First-principles data

Q: What does rev-vdW-DF2 give for O2 adsorbed on Ru(0001) precovered with 1.3 cod per nm² (1.59 nm² cell, cod: 1,5-cyclooctadiene) (remark: an adsorbed state may be short-lived; it may split as it lands)?
A: The minimum bond length from adsorbed-species oxygen to surface ruthenium is 1.97 Å and the O–O bond length in the adsorbate is 1.45 Å.